Compound & Symmetry & System & Functional & Remark & Formation energy [eV/atom] & measured \\
\hline
Li2Ga3AlIn2 & Immm, #71 & - & PBEsol & - & -0.1 & - \\
Sc4MnRu & Pmmn, #59 & - & r²SCAN & - & -0.3 & - \\
Ba2SnIn & Cm, #8 & - & PET-MAD-S 1.6 (machine-learned potential) & - & -0.6 & - \\
Pt5Se6Te4 & P-3m1 & - & r²SCAN & doubtful: it includes the strain energy of another functional's geometry & -0.4 & - \\
ZrAlGe & Cmcm & - & PBEsol & - & -0.6 & - \\
CaZrP2O8 & C2/m, #12 & - & RPA@r2SCAN & - & -3.0 & - \\
Ni3C & P6322, #182 & - & AM05 & doubtful: it includes the strain energy of another functional's geometry & 0.0 & Ni3C (R-3c): formation enthalpy = 9 kcal/mol (298 K) \\
In4NP2As & Pmm2, #25 & - & r2SCAN+D4 & doubtful: it includes the strain energy of another functional's geometry & -0.2 & - \\
Zr2MoSb & P4/mmm & - & BLYP & doubtful: it includes the strain energy of another functional's geometry & -0.2 & - \\
Fe3Co4Si & P4/mmm, #123 & - & PET-OMat-S (machine-learned potential) & - & -0.2 & - \\
ordered Ba0.25Ca0.75Se & Cmmm, #65 & - & MS-PBEl & - & -2.1 & - \\
RhPtNiGa & F-43m, #216 & - & PBEsol & - & -0.4 & - \\
Mg2Mn2S3Se & Cm, #8 & - & SevenNet-0+D3(BJ) (machine-learned potential) & - & -1.0 & - \\
Ru3Co5 & Pmm2 & - & r²SCAN & doubtful: it includes the strain energy of another functional's geometry & 0.2 & - \\
TiMnFe4 & F-43m & - & PET-OMat-S (machine-learned potential) & - & -0.1 & - \\
Sr4Zr3O10 & I4/mmm, #139 & - & PBEsol & - & -3.3 & - \\
VFe3 & I4/mmm, #139 & - & N12 & doubtful & 0.0 & - \\
InSbS2 & P4/mmm, #123 & - & MACE-MPA-0 (machine-learned potential) & - & -0.2 & - \\
Cs2AlH5 & P4/mmm, #123 & - & r²SCAN & - & -0.3 & - \\
Hg2TlAlCl4 & Cm, #8 & - & optB86b-vdW & doubtful: it includes the strain energy of another functional's geometry & -1.1 & - \\
ordered ZrS0.8Se1.2 & C2/m, #12 & - & rev-vdW-DF2 & - & -1.5 & - \\
MgPtPd2 & P4/mmm & - & PET-OMat-S (machine-learned potential) & - & -0.5 & - \\
ZrCo5 & F-43m, #216 & - & MACE-MPA-0 (machine-learned potential) & - & -0.1 & - \\
ordered Ga0.375Al0.625N & P1, #1 & P1 chemical order, 58% hetero-pairs & SevenNet-0+D3(BJ) (machine-learned potential) & - & -1.2 & - \\
Ta2MoSi2C5 & P3m1, #156 & P3m1 chemical order, 21% hetero-pairs & PBEsol & - & 0.1 & - \\
ordered AlP0.5As0.5 & R3m, #160 & - & mBEEF & - & -0.7 & - \\
TaNb2Mo3 & I4/mmm, #139 & I4/mmm chemical order, 67% hetero-pairs & PET-OMat-S (machine-learned potential) & - & -0.1 & - \\
ZrTi2Pt2NiGe3 & P1, #1 & P1 chemical order, 50% hetero-pairs & HSE06 & - & -1.0 & - \\
Sr2Mg2SiGa & P21/m, #11 & - & PBEsol & - & -0.4 & - \\
In2BP2As & Cm, #8 & - & HSE06 & - & -0.1 & - \\
Mg2HgZnSeTe3 & Pmm2, #25 & - & PBEsol & - & -0.6 & - \\
PbHgSSe & Cm & - & AM05 & doubtful: it includes the strain energy of another functional's geometry & -0.3 & - \\